According to DFT (PBEsol), ScHfGa<sub>6</sub> (P4/mmm, no. 123) has a mean atomic volume of 16.5 A^3/atom.

According to DFT (r2SCAN), InVO<sub>2</sub> (R-3m, no. 166) has a heat of formation of -1.99 eV atom⁻¹.

At the revTPSS level, SnPtGe (F-43m, no. 216) shows a mean atomic volume of 20.0 A^3/atom.

At the DFT (LDA) level, Ca<sub>2</sub>AgZn (P4/mmm, no. 123) shows a mean atomic volume of 22.6 A^3/atom.

According to TPSS, Ta<sub>2</sub>ZrSi<sub>6</sub> (C222, no. 21) has a DOS within ~0.2 eV of E<sub>F</sub> of 0.214 states/eV per atom.

According to DFT (PBEsol), IrSnTe<sub>4</sub> (C2/m, no. 12) (remark: without LO-TO splitting) has a highest phonon wavenumber at q = 0 (without LO–TO splitting) of 169 1/cm.

According to TASK, ordered BeSn<sub>0.5</sub>Ge<sub>0.5</sub>P<sub>2</sub> (I-4, no. 82) has an average electron effective mass of 0.32 m0.

At the DFT (LDA) level, HfPdGe (P6<sub>3</sub>mc, no. 186) shows a DOS within ~0.2 eV of E<sub>F</sub> of 0.268 states/eV per atom.

At the DFT (r2SCAN) level, Nb2BAs (P63/mmc) shows a cell parameter a of 3.387 angstrom, a lattice constant c of 12.00 angstrom, a density of 7.564 g/cm3 and an average nearest-neighbor distance of 2.387 angstrom.

According to MACE-MPA-0 (machine-learned potential), BaMgO<sub>2</sub> (P3<sub>1</sub>21, no. 152) has a mean atomic volume of 17.6 A^3/atom.

At the DFT (r2SCAN) level, AlBP<sub>2</sub> (Pmn2<sub>1</sub>, no. 31) (uniaxial [100] strain of +1.5%) shows a calculated E<sub>g</sub>^dir of 0.865 eV.

According to DFT (PBEsol), K<sub>3</sub>La<sub>2</sub>YTe<sub>6</sub> (C2/m, no. 12) has an aggregate shear-wave velocity V<sub>S</sub> of 1.848 km/s, a Debye temperature from elastic wave velocities of 184.2 K and a hole effective mass m<sub>h</sub>* harmonically averaged over directions of 0.410 m0.

According to DFT (r2SCAN), InGa2B2As5 (R3m) has a heat of formation of -0.03 eV atom⁻¹.

According to SevenNet-0+D3(BJ) (machine-learned potential), LuSc<sub>3</sub>S<sub>4</sub>F<sub>4</sub> (I4mm, no. 107) (under biaxial strain of +1.5% in the (110) plane) has an energy relative to the unstrained structure of 3.158 meV atom⁻¹ and an average of the two in-plane principal stresses (tension taken as positive) of 2.330 GPa.

At the DFT (r2SCAN) level, ZnGa<sub>2</sub>STe<sub>2</sub>Se (P1, no. 1) (under biaxial strain of +1.6% in the (100) plane) shows a softest optical mode frequency at q = 0 (negative if unstable) of 66.98 1/cm, a ⟨ε<sub>∞</sub>⟩ of 7.533 and a n<sub>∞</sub> (orientational average) of 2.745.

At the DFT (LDA) level, Pb<sub>2</sub>SrS<sub>3</sub> (P-3m1, no. 164) shows a heat of formation of -1.27 eV atom⁻¹.

At the DFT (PBEsol) level, V<sub>5</sub>Cr (P4/mmm, no. 123) (lattice fixed to that of Ta<sub>5</sub>Cr) (remark: doubtful; without LO-TO splitting) shows a highest phonon wavenumber at q = 0 (without LO–TO splitting) of 158 1/cm.

According to SevenNet-0+D3(BJ) (machine-learned potential), Rb2La2SSe3 (P3m1) has a heat of formation of -1.89 eV atom⁻¹.

According to evGW0@PBEsol, AgAlSe2 (P42/m) has a calculated E<sub>g</sub> of 3.93 eV. When AgAlSe2 (chalcopyrite, I-42d) is measured, the band gap is 2.55 eV.

At the rev-vdW-DF2 level, B2NP (P-4m2) shows a hole effective mass m<sub>h</sub>* harmonically averaged over directions of 0.281 m0.

At the PET-OMat-S (machine-learned potential) level, AgS (C2/m, no. 12) shows a Γ-point frequency of the computational cell's topmost phonon branch of 303.3 1/cm.

At the r2SCAN+SOC level, Cs<sub>2</sub>AgAuTiS<sub>4</sub> (C222, no. 21) (under an applied pressure of 1 GPa) shows a mean atomic volume of 26.9 A^3/atom.

According to EAM (force field), PtAu<sub>3</sub> (C2/m, no. 12) (under biaxial strain of +1.2% in the (001) plane) has a softest optical mode frequency at q = 0 (negative if unstable) of 43.34 1/cm.

At the DFT (r2SCAN) level, Mo<sub>2</sub>B<sub>3</sub> (Imm2, no. 44) shows a DOS within ~0.2 eV of E<sub>F</sub> of 0.318 states/eV per atom, an intraband plasma frequency ω<sub>p</sub> (isotropic average) of 5.088 eV and a ρ<sub>0λ</sub> averaged over transport directions of 11.01 10⁻¹⁶ Ω m².

At the DFT (PBEsol) level, Pb6SiO8 (F-43m) (on the lattice of Sn6SiO8) shows a calculated E<sub>g</sub> of 1.77 eV.

At the r2SCAN+SOC level, In2PdNi (P4/mmm) (+2.25% shear strain between [001] and [100]) shows a DOS within ~0.2 eV of E<sub>F</sub> of 0.380 states/eV per atom, a mean Fermi velocity ⟨v<sub>F</sub>⟩ of 8.267 10⁵ m/s, an energy relative to the unstrained structure of 1.520 meV atom⁻¹ and a shear stress of 1.357 GPa.

According to DFT (PBEsol), anti-ThCr2Si2-type La<sub>2</sub>BiO<sub>2</sub> has a mean atomic volume of 22.8 A^3/atom.

According to optB86b-vdW, CdB<sub>2</sub>SiO<sub>6</sub> (R-3, no. 148) has a mean atomic volume of 9.3 A^3/atom.

At the DFT (PBEsol) level, Zn<sub>2</sub>Cd<sub>3</sub>In<sub>2</sub>S<sub>8</sub> (F222, no. 22) (remark: doubtful) shows a ⟨ε<sub>∞</sub>⟩ of 6.339 and a n<sub>∞</sub> (orientational average) of 2.518.

According to MACE-MPA-0 (machine-learned potential), GaPbIO6 (P312) (remark: without LO-TO splitting) has a highest phonon wavenumber at q = 0 (without LO–TO splitting) of 646 1/cm.

According to hybrid DFT (HSE06), TiSi2C3 (Pmm2) has a calculated E<sub>g</sub>^dir of 2.337 eV.

At the AM05 level, Mg<sub>5</sub>Si (P-62m, no. 189) shows a heat of formation of 0.06 eV atom⁻¹.